Simulation summary

## ZrTa4 in I4/m
HSE results
density of states N(E) averaged over approximately EF ± 0.4 eV: 1.067 states/eV per atom

## NiCu3 in P4/mmm, (110) surface, 8.8 Å film
r²SCAN results
average distance from each atom to its closest neighbor: 2.453 angstrom
separation of the film's two opposite outermost atomic planes: 7.072 angstrom
shortest nearest-neighbor distance: 2.413 angstrom

## HgCd₂SSe₂ in #36
HSE results
computed lowest direct bandgap: 1.155 eV

## In₂Si₂O₇ in #227, Pb_In center, 1 in 8
r²SCAN results
remark: doubtful: the moment doesn't fit the electron count, so bands are partly filled on this k-mesh
total spin moment per cell: 0.780 μB
maximum atom-resolved spin moment: 0.178 μB

## SnHf₃N₂ in #194, neutral Vac_N center, 36-atom cell, from the pure elements
r2SCAN+SOC results
remark: doubtful: it includes the strain energy of another functional's geometry
defect formation energy: 3.55 eV

## Ca4YIn5 in P4/mmm
r2SCAN+D3(BJ)+SOC results
density of states N(E) averaged over approximately EF ± 0.2 eV: 0.429 states/eV per atom

## Fe₄Y₃Si₄ in #217, neutral Xeᵢ center, 33-atom cell, from the pure elements
PET-OMat-S (machine-learned potential) results
defect formation energy: 8.00 eV

## 1T-TaS₂
optB88-vdW results
density of states N(E) averaged over approximately EF ± 0.4 eV: 0.462 states/eV per atom

## CoHf₂Si₂ in #12
GGA-PBEsol results
formation energy from the elements: -0.92 eV atom⁻¹

## Rb₄CsI₅ in #166, Tl_Rb center (site 2 of 2), 1 in 12
GGA-PBEsol results
substitution energy E_sub: 1.86 eV

## Nb₂Cr₂C₃Si in #156, Mn_Cr center (site 2 of 4), 25% Mn
r²SCAN results
a-axis length: 3.078 angstrom
unit cell dimension c: 22.32 angstrom
mean dopant-site bond length (CN = 6): 2.139 angstrom
atomic volume change ΔΩ/Ω0: -0.054 %

## MgPd2 in Pnma, (001) surface, 16.2 Å film
GGA-PBEsol results
density of states N(E) averaged over approximately EF ± 0.2 eV: 0.455 states/eV per atom

## TeS₂ in #5, free-standing 2D crystal, 1 layer
rev-vdW-DF2 results
remark: doubtful: it relaxed to a cell whose proportions differ from the given one's by over 8%
effective mass of electrons: 0.43 mₑ

## Sn₃AuSb in #14
PET-OMat-S (machine-learned potential) results
cell volume per atom: 28.5 A^3/atom

## Ga₂VZr₆, slab cut parallel to the (101̄0) plane, about 13 Å thick (on the ordered crystal's own axes)
HSE results
computed energy band gap: 0.00 eV

## IrGe₂ in #225, neutral Vac_Ge center, 24-atom cell, Ge-rich
GGA-PBEsol results
defect formation energy: 1.77 eV

## tetragonal TiPbO₃ in #99, Ir_Pb center, 1 in 8
GGA-PBEsol results
substitution energy E_sub: 3.82 eV

## (110)-oriented RuOsP₄ surface in #10, 7.5 Å film
GGA-PBEsol results
surface energy: 1.81 J m-2

## Cd3Tl2Sb3 in P-1, Pb substituting for Sb (next to 3 Cd and 1 Sb), 1 in 12
HSE results
computed maximum bandgap in the neighbourhood of the Fermi energy: 0.259 eV
computed energy separation between the highest filled and lowest empty states: 0.000 eV

## (110)-oriented MgBaGe surface in #198, 15.3 Å film
mBEEF results
remark: doubtful: it includes the strain energy of another functional's geometry
surface energy: 0.57 J m-2

## AlB2 in P6/mmm, (11-20) surface, 7.5 Å film
r²SCAN results
average distance from each atom to its closest neighbor: 1.903 angstrom
separation of the film's two opposite outermost atomic planes: 6.380 angstrom
shortest nearest-neighbor distance: 1.646 angstrom

## SrAgBiSe3 in P21/m, Sn substituting for Bi, 1 in 4
mBEEF results
computed maximum bandgap in the neighbourhood of the Fermi energy: 0.866 eV
computed energy separation between the highest filled and lowest empty states: 0.054 eV

## MnPt8 in I4/mmm, Co substituting for Pt (next to 1 Mn and 11 Pt), 1 in 24
r²SCAN results
remark: doubtful
total spin moment per cell: 18.03 μB

## PtSnTaS₆, free-standing 2D crystal
TM results
remark: doubtful
work function: 5.19 eV

## AgSbS2 in P4mm, (100) surface, 11.0 Å film
r²SCAN results
average distance from each atom to its closest neighbor: 2.479 angstrom
separation of the film's two opposite outermost atomic planes: 8.539 angstrom
shortest nearest-neighbor distance: 2.369 angstrom

## MnNiN2 in I-42d, (110) surface, 9.0 Å film
MS-PBEl results
remark: doubtful: it includes the strain energy of another functional's geometry
surface energy: 1.29 J m-2

## rhombohedral Ni₃C, O_C center, 1 in 8
N12 results
density of states N(E) averaged over approximately EF ± 0.4 eV: 0.624 states/eV per atom

## Zn₄NiSc in #51, Mn_Sc center, 1 in 4
r²SCAN results
density of states N(E) averaged over approximately EF ± 0.4 eV: 0.441 states/eV per atom
spin polarisation in the vicinity of the Fermi level: -4.55 %
total spin moment per cell: 4.068 μB
maximum atom-resolved spin moment: 4.119 μB

## MgCd3Te4 in Cm, (010) surface, 9.2 Å film
HSE results
surface energy: 0.22 J m-2

## Mg₂B in #164
GGA-PBEsol results
elastic constant C33: 102.3 GPa
elastic constant C44: 22.31 GPa
Poisson's ratio (Hill): 0.234
longitudinal sound velocity vl (polycrystalline): 7.691 km s⁻¹
transverse acoustic velocity vT in polycrystalline form: 4.535 km s⁻¹
Debye temperature derived from elastic moduli: 597.0 K

## SnIn₂Ag₈ in #2, neutral Sn_In center, 33-atom cell, from the pure elements
OFR2 results
remark: doubtful: it includes the strain energy of another functional's geometry
defect formation energy: 0.29 eV

## (100)-oriented Ga₄InSb₅ surface in #82, 19.6 Å film
r²SCAN results
surface energy: 0.74 J m-2